DFT results

We ran r2SCAN on IrOs$_2$Re$_4$ (P2$_1$/m) and found that its electronic density of states at the Fermi level N(E$_F$) is 0.64 per eV per atom.